Simulation summary

1. acid-hydrolytic rupture of the Si–N linkage of Si(NH2)(OH)2-NH2 (a molecular model of silicon nitride) by H3O⁺ in aqueous media, 1 M etchant, 3 more waters treated explicitly, associative channel: ωB97M-V/SMD//B3LYP-D4 (remark: this method missed its lab check) complexation free energy at 25 °C (reactant complex minus separated reactants) -18.3 kJ/mol, activation free energy from the separated reactants to the first transition state (Si–O bond formation) at 25 °C 0.6 kJ/mol, ΔG of the first intermediate (adduct) vs. separated reactants at 25 °C -19.8 kJ/mol, Gibbs free energy of the second intermediate (adduct) relative to the separated reactants at 25 °C -2.3 kJ/mol, ΔG(INT3, adduct) vs. separated reactants at 25 °C -72.8 kJ/mol, ΔG‡ of TS4 (Si–N bond scission) measured from the separated reactants at 25 °C -43.6 kJ/mol
2. amorphous In-Ga-Zn-O (In:Ga:Zn = 1:2:1), O atom (bonded to 1 In and 2 Ga; to 1 In, 2 Ga and 1 Zn without the defect; 1.90 Å from the defect) at interstitial H (charge +1; as a hydroxyl; nearest metals Ga at 2.4 Å, In at 2.6 Å, In at 2.7 Å, In at 2.9 Å and In at 3.0 Å): r²SCAN (remark: such values missed their lab check; a learned potential made the glass; the sign means little, as η is near 1) oxygen-17 quadrupolar coupling C_Q 3.86 MHz, quadrupole asymmetry parameter η 0.95